Calculated properties

C4 Hf2 Nb1 Ti1 (P2/m, No. 10), neutral antisite Hf on the Nb sublattice, 32-atom cell by r2SCAN -> average outward displacement of the defect's nearest neighbors 0.028 Å, maximum host-atom displacement 0.030 Å
Ga2 O7 Ti2 (P2_1/c, No. 14) by SOGGA11-X -> theoretical max. energy gap near E_F 7.269 eV, theoretical highest occupied to lowest unoccupied eigenvalue gap 7.269 eV